Q: What does r2SCAN give for a free-standing 1.83 nm thick (112) film of titanium trialuminide (I4/mmm) (D0₂₂ structure, 8 atomic layers) (remark: magnetic here, unlike the bulk, perhaps spuriously)?
A: The separation of atomic planes 1 and 2 from the top after relaxation is 2.280 Å, the separation of atomic planes 2 and 3 from the top after relaxation is 2.294 Å and the separation of atomic planes 3 and 4 from the top after relaxation is 2.283 Å.

Task: estimate the r2SCAN result for a free-standing 1.09 nm thick (112) film of niobium phosphide (I4$_{1}$md) (asymmetric slab of 10 atomic layers, ordered N adlayer (3.4 atoms/nm²) on the Nb-terminated top surface) (remark: magnetic here, unlike the bulk, perhaps spuriously).
Answer: separation of atomic planes 1 and 2 from the top after relaxation 0.048 Å, separation of atomic planes 2 and 3 from the top after relaxation 1.955 Å and separation of atomic planes 3 and 4 from the top after relaxation 0.440 Å

Task: estimate the r2SCAN result for a free-standing 1.32 nm thick (0001) film of NbSi2 (P6222) (6 atomic layers).
Answer: separation of atomic planes 1 and 2 from the top after relaxation 2.193 Å, separation of atomic planes 2 and 3 from the top after relaxation 2.206 Å and separation of atomic planes 3 and 4 from the top after relaxation 2.197 Å

Task: estimate the r2SCAN result for a free-standing 1.12 nm thick (10-10) film of molybdenum phosphide (P-6m2) (asymmetric slab of 8 atomic layers, ordered O adlayer (9.7 atoms/nm²) on the P-terminated top surface).
Answer: separation of atomic planes 1 and 2 from the top after relaxation 0.937 Å, separation of atomic planes 2 and 3 from the top after relaxation 1.843 Å and separation of atomic planes 3 and 4 from the top after relaxation 0.908 Å

Q: What does r2SCAN give for a free-standing 0.63 nm thick (110) film of TaC (Fm-3m) (4 atomic layers)?
A: The separation of atomic planes 1 and 2 from the top after relaxation is 1.417 Å, the separation of atomic planes 2 and 3 from the top after relaxation is 1.709 Å and the separation of atomic planes 3 and 4 from the top after relaxation is 1.417 Å.

Q: What does r2SCAN give for a free-standing 1.12 nm thick (110) film of tungsten (Im-3m) (5 atomic layers thick, top surface covered by an ordered oxygen overlayer at 7 atoms nm⁻²)?
A: The separation of atomic planes 1 and 2 from the top after relaxation is 2.200 Å, the separation of atomic planes 2 and 3 from the top after relaxation is 2.251 Å and the separation of atomic planes 3 and 4 from the top after relaxation is 2.251 Å.

Task: estimate the r2SCAN result for a free-standing 0.76 nm thick (111) film of CoSi (P213) (12 atomic layers, unlike faces with the top one Co-terminated and cut 0.71 Å above the next Si layer, with 3 N atoms/nm² adsorbed in an ordered layer on the top face) (remark: magnetic here, unlike the bulk, perhaps spuriously).
Answer: separation of atomic planes 1 and 2 from the top after relaxation 0.244 Å, separation of atomic planes 2 and 3 from the top after relaxation 0.977 Å and separation of atomic planes 3 and 4 from the top after relaxation 0.881 Å

Q: What does r2SCAN give for a free-standing 1.31 nm thick (110) film of Ru$_{2}$Al$_{3}$ (I4/mmm) (6-layer slab)?
A: The separation of atomic planes 1 and 2 from the top after relaxation is 2.163 Å, the separation of atomic planes 2 and 3 from the top after relaxation is 2.173 Å and the separation of atomic planes 3 and 4 from the top after relaxation is 2.177 Å.

Task: estimate the r2SCAN result for a free-standing 4.28 nm thick (010) film of titanium disilicide (Cmcm) (31 atomic planes, both surfaces ending in Si 1.99 Å above the adjacent Ti plane as cut).
Answer: separation of atomic planes 1 and 2 from the top after relaxation 2.106 Å, separation of atomic planes 2 and 3 from the top after relaxation 0.451 Å and separation of atomic planes 3 and 4 from the top after relaxation 1.639 Å

Task: estimate the r2SCAN result for a free-standing 0.85 nm thick (100) film of dimolybdenum nitride (I4$_{1}$/amd) (4-layer slab).
Answer: separation of atomic planes 1 and 2 from the top after relaxation 2.091 Å, separation of atomic planes 2 and 3 from the top after relaxation 2.165 Å and separation of atomic planes 3 and 4 from the top after relaxation 2.091 Å

Q: What does r2SCAN give for a free-standing 1.12 nm thick (101) film of CuAl2 (I4/mcm) (18 atomic layers, both faces Al-terminated and cut 0.34 Å above the next Cu layer, with 4.3 F atoms/nm² adsorbed in an ordered layer on the top face)?
A: The separation of atomic planes 1 and 2 from the top after relaxation is 0.303 Å, the separation of atomic planes 2 and 3 from the top after relaxation is 0.367 Å and the separation of atomic planes 3 and 4 from the top after relaxation is 1.094 Å.